Computed values

| Compound | Case | Theory | Remark | Standard deviation over sites of the transition level above valence band (+3/+2) [eV] | Standard deviation over sites of the transition level above valence band (+4/+2) [eV] | Standard deviation over sites of the transition level above valence band (+2/0) [eV] |
|---|---|---|---|---|---|---|
| a-Ti33.33O66.67 | point defect C_i | DFT-HSE06 | this method failed its lab check; a learned potential made the glass | 0.50 | 0.20 | 0.09 |